First-principles data

formula, symmetry, system, theory, result
HfTiSe2Te2, #6, -, optB88-vdW, volume 27 Å³ per atom
Sn2Si7C, #160, under biaxial strain of +1.5% in the (0001) plane, MACE-MPA-0 (machine-learned potential), lowest optical phonon at the zone centre (negative if imaginary) 47.28 cm⁻¹
V5Ag, #10, -, r²SCAN, lattice constant a 4.466 Å; lattice constant b 3.034 Å; lattice constant c 6.531 Å; density 7.238 g/cm³; mean distance to the nearest neighbour 2.477 Å; mean distance from Ag to its 14 nearest neighbours 2.840 Å
Ca5B3O9F, #8, uniaxial [010] strain of -1.5%, DD-r2SCANH, calculated smallest direct gap 8.068 eV
TaVCN, #186, -, PBEsol, volume 10 Å³ per atom
Mo2SnS6, P-3m1, -, r2SCAN+rVV10, formation energy -0.6 eV per atom
KAl2NbO6, #12, -, HSE06, calculated band gap 4.9 eV
Hf5CN4, #87, at a pressure of 6 GPa, r2SCAN+SOC, density of states within about 0.2 eV of the Fermi level 0.254 states/eV per atom
Ba2Ag2S2Se, #12, under biaxial strain of -1.5% in the (001) plane, LDA, calculated band gap 0.9 eV
Al4NP3, #156, -, PBEsol, elastic constant C13 59.21 GPa; elastic constant C33 203.8 GPa; elastic constant C44 38.23 GPa; Poisson's ratio (Hill average) 0.307; Vickers hardness (empirical estimate) 6.548 GPa; longitudinal speed of sound in a polycrystal 7.866 km/s
GaAl5SbAs5, #156, -, TPSSh, volume 24 Å³ per atom
B2NP, #160, -, GFN1-xTB (tight binding), bulk modulus 214 GPa